## WSSe, sheet
HSEsol results
computed bandgap energy: 2.38 eV

## orthorhombic Mg<sub>5</sub>Cd<sub>3</sub>S<sub>8</sub> (P222, no. 16)
GGA-PBE results
computed bandgap energy: 2.43 eV

## orthorhombic Y<sub>2</sub>Mg<sub>3</sub>Cd<sub>5</sub> (Amm2, no. 38)
optB88-vdW results
computed bandgap energy: 0.00 eV

## triclinic ZrGeSi<sub>2</sub>O<sub>8</sub> (P1, no. 1)
GGA-PBEsol results
computed bandgap energy: 4.53 eV